Calculated properties

FrPbSb [C2/m], (110) slab, 8.6 Å thick film; SG4 (remark: doubtful: it includes the strain energy of another functional's geometry); γ_surf 0.27 J m-2